{"formula": "Ba2Sc2O5", "sg": "P4/mmm, no. 123", "xc": "CHGNet 0.3.0 (machine-learned potential)", "remark": "without LO-TO splitting", "highest phonon wavenumber at q = 0 (without LO–TO splitting) [cm-1]": 639}
{"formula": "ordered Sc0.25Al0.75N", "sg": "P3m1, no. 156", "case": "ε_biax = -1% in the (0001) plane", "xc": "r2SCAN meta-GGA", "remark": "without LO-TO splitting", "highest phonon wavenumber at q = 0 (without LO–TO splitting) [cm-1]": 835}